Computed values

## diamond cubic Si (space group Fd-3m, No. 227), vacancy–vacancy defect pair (Va_Si–Va_Si), most favourable atomic arrangement for each defect charge
hybrid DFT (HSE06) results
remark: the spin is unsure
transition level above the valence band top at a hydrostatic volume change of -1.5% (0/-1): 0.816 eV
transition level above the valence band top at a hydrostatic volume change of +1.5% (0/-1): 0.794 eV
transition level above the valence band top at +2% biaxial strain in the (001) plane in the most favourable orientation (0/-1): 0.713 eV
transition level above the valence band top at -1% strain under uniaxial stress along [110] in the most favourable orientation (0/-1): 0.876 eV
transition level above the valence band top at +1% strain under uniaxial stress along [110] in the most favourable orientation (0/-1): 0.797 eV

## alpha-Al2O3 (space group R-3c), F on O's site next to N on O's site, in its lowest form at each charge
hybrid DFT (HSE06) results
remark: the supercell may bias an open shell's anisotropy; its two charges lie on unlike sites or axes; not checked against measurements
transition level above the valence band top at a hydrostatic volume change of -1.5% (+1/0): 2.361 eV
transition level above the valence band top at a hydrostatic volume change of +1.5% (+1/0): 2.363 eV
transition level above the valence band top at -2% biaxial strain in the (001) plane (+1/0): 2.305 eV
transition level above the valence band top at +2% biaxial strain in the (001) plane (+1/0): 2.222 eV
transition level above the valence band top at -1% strain under uniaxial stress along [100] in the most favourable orientation (+1/0): 2.349 eV
transition level above the valence band top at +1% strain under uniaxial stress along [100] in the most favourable orientation (+1/0): 2.357 eV

## monoclinic HfO2 (space group P2_1/c, No. 14), Mo substitutional on Hf (Mo_Hf), most favourable atomic arrangement for each defect charge
hybrid DFT (HSE06) results
remark: the supercell may bias an open shell's anisotropy; not checked against measurements
transition level above the valence band top at a hydrostatic volume change of -1.5% (0/-1): 4.065 eV
transition level above the valence band top at a hydrostatic volume change of +1.5% (0/-1): 3.847 eV
transition level above the valence band top at -2% biaxial strain in the (001) plane (0/-1): 4.138 eV
transition level above the valence band top at +2% biaxial strain in the (001) plane (0/-1): 3.819 eV
transition level above the valence band top at -1% strain under uniaxial stress along [100] (0/-1): 4.019 eV
transition level above the valence band top at +1% strain under uniaxial stress along [100] (0/-1): 3.878 eV

## 4H-SiC (space group P6_3mc, No. 186), C interstitial (C_i), most favourable atomic arrangement for each defect charge
hybrid DFT (HSE06) results
remark: the spin is unsure; not checked against measurements
transition level above the valence band top at a hydrostatic volume change of -1.5% (+1/0): 1.537 eV
transition level above the valence band top at a hydrostatic volume change of +1.5% (+1/0): 1.478 eV
transition level above the valence band top at -2% biaxial strain in the (001) plane (+1/0): 1.503 eV
transition level above the valence band top at +2% biaxial strain in the (001) plane (+1/0): 1.333 eV
transition level above the valence band top at -1% strain under uniaxial stress along [100] in the most favourable orientation (+1/0): 1.418 eV
transition level above the valence band top at +1% strain under uniaxial stress along [100] in the most favourable orientation (+1/0): 1.478 eV

## α-GaN, Li–F defect pair (Li_Ga–F_i), most favourable atomic arrangement for each defect charge
hybrid DFT (HSE06) results
remark: the pair may not be bound; not checked against measurements
transition level above the valence band top at a hydrostatic volume change of -1.5% (-2/-3): 2.413 eV
transition level above the valence band top at a hydrostatic volume change of +1.5% (-2/-3): 2.352 eV
transition level above the valence band top at -2% biaxial strain in the (001) plane (-2/-3): 2.459 eV
transition level above the valence band top at +2% biaxial strain in the (001) plane (-2/-3): 2.160 eV
transition level above the valence band top at -1% strain under uniaxial stress along [100] in the most favourable orientation (-2/-3): 2.363 eV
transition level above the valence band top at +1% strain under uniaxial stress along [100] in the most favourable orientation (-2/-3): 2.338 eV

## wurtzite AlN (space group P63mc), Ni on Al's site, in its lowest form at each charge
hybrid DFT (HSE06) results
remark: not checked against measurements
transition level above the valence band top at a hydrostatic volume change of -1.5% (0/-1): 2.277 eV
transition level above the valence band top at a hydrostatic volume change of +1.5% (0/-1): 2.180 eV
transition level above the valence band top at -2% biaxial strain in the (001) plane (0/-1): 2.543 eV
transition level above the valence band top at +2% biaxial strain in the (001) plane (0/-1): 1.894 eV
transition level above the valence band top at -1% strain under uniaxial stress along [100] in the most favourable orientation (0/-1): 2.277 eV
transition level above the valence band top at +1% strain under uniaxial stress along [100] in the most favourable orientation (0/-1): 2.153 eV